rev-vdW-DF2 gives the band of the antisymmetric Si-O stretch of OH bonded to Si (mixed with the bend of OH bonded to Si; one mode per cell) at the reacting site before the step O-H* + (O)2Hf(C5H5)(NMe2)* → (O)3Hf(C5H5)* + HNMe2 (earlier: HfCp(NMe2)3 binds at O-H and loses NMe2 as HNMe2, then the grafted group loses NMe2 as HNMe2 to another O-H) on SiO2 (amorphous, surface OH: 4.1 nm⁻²) (1.5 nm² cell) (remark: one small patch, and a learned potential made the glass) an average bond length for the stretching mode of 1.619 Å.
PBEsol predicts that the band of the O-H stretch of OH bonded to two Al (one mode per cell) at the reacting site after the step O-H* + RuCp2 → O-Ru(C5H5)* + CpH on α-Al2O3(0001) (hydroxylated, bridging OH: 15.3 nm⁻²) (1.4 nm² cell) (remark: the product may have lower forms) has an average bond length for the stretching mode of 0.972 Å.